DFT results

rhombohedral Pb4SSe2Te (11-20) [R3m, No. 160], 10.8 Å slab by HSE06 → calculated band gap 1.20 eV
fluorite calcium difluoride (311), 8.2 Å slab by HSE06 → IP 8.47 eV; vs measured: CaF2 (Fm-3m): ionisation energy 11.96 eV (printed as work function, counted from valence band top)
monoclinic Ba2NbN3 [C2/c, No. 15] by r2SCAN+D3(BJ) (remark: doubtful: it includes the strain energy of another functional's geometry) → heat of formation -1.29 eV/atom
monoclinic Fe2Co3Pt2Ni [C2, No. 5] by HSE06 (remark: doubtful: the cells may be in different spin or electronic states, so their differences needn't come from the stated change) → DOS near EF (about ±0.4 eV) 0.399 states/eV per atom, spin polarisation in the vicinity of the Fermi level -53.28 %, largest local magnetic moment (spin contribution) 3.376 μB